Simulation summary

formula, space group, system, method, remark, CBM effective mass [m_e]
Hf₂SnSiO₈, "I4̄m2, no. 119", -4.5% biaxial strain in the (110) plane, PBEsol, -, 0.55
CdZnW₂O₈, "P2, no. 3", +1.6% biaxial strain in the (100) plane, PBEsol+U, doubtful, 1.93
InS (indium(II) sulfide), -, "isolated sheet, +0.75% uniaxial strain in its plane, at right angles to a shortest lattice vector", TPSS, -, 0.25
La₂ScAlO₆, "R3̄, no. 148", +0.8% biaxial strain in the (0001) plane, PBEsol, doubtful, 2.25
TiPt2S2Se4, -, "sheet, +2% uniaxial strain along a shortest lattice vector, other dimensions held", GFN1-xTB (tight binding), doubtful, 3.88
Hf₃N₄ (trihafnium tetranitride), "Fd3̄m, no. 227", -, LDA, -, 0.23
K₂TaVO₆, "Amm2, no. 38", -, PBE+U, -, 0.77
ilmenite-type manganese metagermanate, "R3̄, no. 148", at 20 GPa, LDA, -, 0.35
ScGaAl₄N₆, "Cm, no. 8", -, LDA, -, 0.32
InAlO₃, "C2/m, no. 12", -, PBEsol, -, 0.29
LaInV₂O₈, "I4̄m2, no. 119", -, PBE, -, 1.52
SnSi₃O₈, "Immm, no. 71", -, PBEsol, -, 0.34
In₄P₂AsSb, "I4̄2m, no. 121", -, r²SCAN, doubtful: the gap is so narrow that the bands may be inverted, 0.02
W₃MoSe₈, "Pmm2, no. 25", -, GFN1-xTB (tight binding), -, 0.68
CdSiAs₂ (cadmium silicon diarsenide), "I4̄2d, no. 122", on the lattice of ZnSiAs2, PBE, -, 0.08
Si2GeO6, C2, "+3.6% biaxial strain in the (001) plane, other dimensions held", PBE, -, 0.54
La₂ZnTiO₆ (lanthanum zinc titanate), "Fm3̄m, no. 225", -, vdW-DF-C09, -, 0.60
YLuSi₂O₇, "C2, no. 5", -, LDA, -, 0.49
GeSi₃O₈, "P2/m, no. 10", -, PBEsol, -, 0.46
HfZrS4, P-3m1, -, LDA (VWN), -, 0.57
Mg4YNbO8, I-4, -, LDA, -, 0.52
BiAl₃O₆, "Cm, no. 8", -, LDA, -, 1.21
Al₂AsSb, "P4̄m2, no. 115", -, PBEsol, -, 0.13
Cd₃HgS₄, "P3m1, no. 156", -, PBEsol, -, 0.07
CdHgCl4, C2/m, -, PBE, -, 0.42
InGa5Al2Se8, P3m1, +3% biaxial strain in the (0001) plane, r2SCAN+D3(BJ), -, 0.13
In₂ClBr, -, "isolated sheet, +2% biaxial strain in its plane", PBEsol, -, 0.30
SbB₂N₃, "P6₃/mcm, no. 193", -, r2SCAN+rVV10, -, 0.28
Y2HfTiO7, Cm, -1% biaxial strain in the (010) plane, LDA+U, -, 2.41
rutile hafnium dioxide, "P4₂/mnm, no. 136", +2% uniaxial strain along [110], GLLB-SC, -, 0.84
Ge₄SSe₂Te, "Pm, no. 6", +3% uniaxial strain along [001], PBEsol, -, 0.25
ScInGa₂O₆, "R3, no. 146", +0.75% biaxial strain in the (0001) plane, PBE, -, 0.30